Q: What does HSE06+SOC give for SrCuSbTe$_{3}$ in P2$_{1}$/m, #11?
A: The intrinsic Seebeck coefficient along the least conductive principal axis at 600 K is -279 μV/K and the intrinsic Seebeck coefficient along the least conductive principal axis at 900 K is 9 μV/K.

Task: estimate the HSE06+SOC result for PdTeI$_{2}$ in P$\bar{1}$, #2.
Answer: intrinsic S at T = 300 K along the principal axis with the second-largest σ 39 μV/K, intrinsic S at T = 600 K along the principal axis with the second-largest σ -10 μV/K and intrinsic S at T = 900 K along the principal axis with the second-largest σ -28 μV/K

Task: estimate the HSE06+SOC result for KHgSb in P6$_{3}$/mmc, #194.
Answer: Seebeck tensor component S$_{cc}$ at 300 K without doping -35 μV/K, Seebeck tensor component S$_{cc}$ at 600 K without doping -37 μV/K and Seebeck tensor component S$_{cc}$ at 900 K without doping -17 μV/K

Task: estimate the r2SCAN+SOC result for Sn2Sb2Te5 in P-3m1 (remark: The undoped crystal's own electrons and holes change the coefficient by 10 μV/K or more up to 10¹⁸ per cm³ at 300 K, up to 10¹⁹ at 600 K and up to 10²⁰ at 900 K, and the second set's often at heavier doping and lower temperature too. Those values hang on the gap, and on giving electrons and holes the same relaxation time. r2SCAN usually makes a gap too narrow. HSE06 gives these bands a gap of 0.15 eV).
Answer: a-axis Seebeck coefficient α$_{a}$ (undoped, T = 900 K) 86 μV/K

Q: What does r2SCAN+SOC give for GeNb$_{2}$O$_{6}$ in C2/c, #15?
A: The Seebeck coefficient along the most conductive principal axis at 900 K without doping is 581 μV/K, the intrinsic S at T = 900 K along the principal axis with the second-largest σ is 116 μV/K and the intrinsic Seebeck coefficient along the least conductive principal axis at 900 K is -911 μV/K.

Task: estimate the DFT-HSE06 result for PrPt$_{2}$ in Fd$\bar{3}$m, #227.
Answer: intrinsic Seebeck coefficient at 300 K 6 μV/K, intrinsic Seebeck coefficient at 600 K 16 μV/K and intrinsic Seebeck coefficient at 900 K 24 μV/K

Q: What does HSE06+SOC give for Ba$_{5}$Sb$_{2}$OSe in P4/mmm, #123?
A: The intrinsic Seebeck coefficient at 600 K is -23 μV/K and the intrinsic Seebeck coefficient at 900 K is -38 μV/K.

Q: What does r2SCAN+SOC give for AgAuTeSe$_{3}$ in P2$_{1}$/m, #11 (remark: The undoped crystal's own electrons and holes change the coefficient by 10 μV/K or more up to 10¹⁹ per cm³ at 300 K, up to 10²⁰ at 600 K and up to 10²⁰ at 900 K, and the second set's often at heavier doping and lower temperature too. Those values hang on the overlap, and on giving electrons and holes the same relaxation time. r2SCAN can close a real gap. HSE06 gives these bands a gap of 0.28 eV)?
A: The intrinsic Seebeck coefficient at 600 K is 10 μV/K and the intrinsic Seebeck coefficient at 900 K is -1 μV/K.

Q: What does r2SCAN+SOC give for Al$_{3}$BC in P6$_{3}$/mmc, #194 (remark: The undoped crystal's own electrons and holes change the coefficient by 10 μV/K or more up to 10¹⁸ per cm³ at 600 K and up to 10¹⁹ at 900 K, and the second set's often at heavier doping and lower temperature too. Those values hang on the gap, and on giving electrons and holes the same relaxation time. r2SCAN usually makes a gap too narrow. HSE06 gives these bands a gap of 0.99 eV)?
A: The intrinsic Seebeck coefficient at 300 K is -446 μV/K.

Q: What does r2SCAN+SOC give for CsCuZrSe$_{3}$ in Cmcm, #63 (remark: The undoped crystal's own electrons and holes change the coefficient by 10 μV/K or more up to 10¹⁹ per cm³ at 600 K and up to 10¹⁹ at 900 K, and the second set's often at heavier doping and lower temperature too. Those values hang on the gap, and on giving electrons and holes the same relaxation time. r2SCAN usually makes a gap too narrow. HSE06 gives these bands a gap of 0.95 eV)?
A: The a-axis Seebeck coefficient α$_{a}$ (undoped, T = 300 K) is -7 μV/K, the a-axis Seebeck coefficient α$_{a}$ (undoped, T = 600 K) is -57 μV/K, the undoped b-axis Seebeck coefficient at 600 K is 5 μV/K and the undoped b-axis Seebeck coefficient at 900 K is -4 μV/K.

Task: estimate the HSE06+SOC result for MoO2Br2 in Cc.
Answer: intrinsic Seebeck coefficient at 900 K -10 μV/K

Q: What does HSE06+SOC give for SrSnSe$_{2}$ in Cm, #8?
A: The intrinsic S at T = 300 K along the principal axis with the second-largest σ is 149 μV/K.